Simulation summary

compound & space group & functional & remark & magnetic moment per atom [Bohr magnetons per atom] \\
\hline
Na6CdO4 & P42/nmc & DFT (r2SCAN) & - & 0.00 \\
ordered Ba₀.₅Sr₀.₅Pt & #51 & DFT (PBEsol) & - & 0.00 \\
rubidium dichloroiodide (RbICl₂) & #205 & r2SCAN+rVV10 & - & 0.00 \\
Sc2Rh6C & Fm-3m & DFT (r2SCAN) & - & 0.00 \\
Li₇CaGe₂ & #166 & DFT (r2SCAN) & - & 0.12 \\
KNb₂B₂O₂ & #166 & DFT (r2SCAN) & - & 0.00 \\
LaIr₂Ge₂ & #129 & DFT (r2SCAN) & - & 0.00 \\
BaPbSn₄ & #191 & DFT (r2SCAN) & - & 0.00 \\
ZrNi4P2 & P42/mnm & r2SCAN+rVV10 & - & 0.00 \\
Lu₄Nb₃O₁₂(AsO₄) & #1 & DFT (r2SCAN) & - & 0.00 \\
ErMoC₂ & #62 & DFT (r2SCAN) & 4f moments left out & 0.00 \\
BaCu₂ & #63 & DFT (r2SCAN) & - & 0.00 \\
Cs₂Nb₃ReO₁₂ & #160 & DFT (r2SCAN) & - & 0.00 \\
KBaCoH₆ & #216 & DFT (r2SCAN) & - & 0.00 \\
CdTh₂N₂ & #139 & DFT (r2SCAN) & - & 0.00 \\
Cu₂ZrCl₆ & #2 & r2SCAN+D4 & - & 0.00 \\
Na₃Ge₂Cl₇ & #1 & r2SCAN+rVV10 & - & 0.00 \\
lead hafnate (PbHfO₃) & #160 & DFT (r2SCAN) & - & 0.00 \\
PtSnSe & #198 & DFT (r2SCAN) & - & 0.00 \\
TcRh₅ & #187 & DFT (r2SCAN) & - & 0.00 \\
calcite-type iron borate & #167 & r2SCAN+U & - & 0.00 \\
CoNiSnSb & #156 & DFT (r2SCAN) & - & 0.00 \\
RbBiTi₂O₆ & #38 & DFT (r2SCAN) & - & 0.00 \\
ternary skutterudite Ge3Ir2Se3 & R-3 & r2SCAN+rVV10 & - & 0.00 \\
LaRhH₃ & #221 & DFT (PBE) & - & 0.00 \\
antimony sulfoiodide (SbSI) & #12 & r2SCAN+D4 & - & 0.00 \\
RbTlBr2 & Fm-3m & r2SCAN+rVV10 & - & 0.00 \\
La₂Pt₂I & #187 & r2SCANh & - & 0.27 \\
germanium dioxide (GeO₂) & #162 & DFT (r2SCAN) & - & 0.00 \\
Pb₃Bi & #63 & DFT (r2SCAN) & - & 0.00 \\
Li₆PCl₃ & #12 & DFT (r2SCAN) & - & 0.00 \\
Na₂(BF₄)(BH₄) & #156 & DFT (r2SCAN) & - & 0.00 \\